Q: What does DFT-r2SCAN give for InAl2NP2 in I-4m2, tetragonal (ε_[001] = -4.5%, uniaxial)?
A: The elastic strain energy is 8.147 meV per atom and the uniaxial stress (tension positive) is -3.098 GPa.

Task: estimate the GW (G0W0@r2SCAN) result for Be2ZnSSe2 in Cmc21, orthorhombic.
Answer: theoretical band gap 4.61 eV